Calculated properties

Crystal & Space group & System & Functional & Remark & Result \\
\hline
KCoO2 & I-42d & - & a study of an altermagnet's splitting in HSE06 (with r²SCAN's k-mesh correction) & from a coarse k-mesh & mean altermagnetic splitting in HSE06 0.013 eV \\
RbSrBi & Pnma & - & r²SCAN+rVV10 & - & volume 43.2 Å³ per atom \\
Au3In8Pb & Pm-3m & - & r2SCAN & - & volume 25.7 Å³ per atom \\
RuV(BO3)2 & R-3 & - & r²SCAN+U & - & density 4.92 g/cm³; energy above competing phases 35 meV/atom \\
NpNi2 & Fd-3m & - & r2SCAN & - & formation energy -0.31 eV per atom \\
SrCuN & Pmmm & - & r2SCAN & - & magnetic moment 0.00 μB per atom \\
GeTcO4 & Cmcm & - & r2SCAN & - & formation energy -1.57 eV per atom \\
Li2NiO2 & Immm & temperature: 300 & r²SCAN+rVV10 & - & lattice thermal conductivity in its best direction at 300 K by the Boltzmann equation in r2SCAN 66.79 W/(m K); lattice thermal conductivity in its worst direction at 300 K by the Boltzmann equation in r2SCAN 16.50 W/(m K); ratio of the best direction's lattice thermal conductivity to the worst's at 300 K by the Boltzmann equation in r2SCAN 4.05; mean lattice thermal conductivity with one isotope of each element at 300 K by the Boltzmann equation in r2SCAN 36.74 W/(m K); mean width of the phonons, as a share of their frequency, at 300 K by the Boltzmann equation in r2SCAN 1.2 %; share of the lattice thermal conductivity that is tunnelling between modes at 300 K by the Boltzmann equation in r2SCAN 1 % \\
LaAlSiTe & P-3m1 & - & r²SCAN+rVV10 & - & shear modulus 17 GPa; Young's modulus 43.9 GPa \\
TiVN & P4/nmm & - & r2SCAN & - & calculated band gap 0.00 eV \\
Mn2SbF7 & Cm & - & r²SCAN+rVV10 & - & volume 12.8 Å³ per atom \\
Ac4BiO4Br & C2/m & - & r²SCANh & - & calculated band gap 0.82 eV \\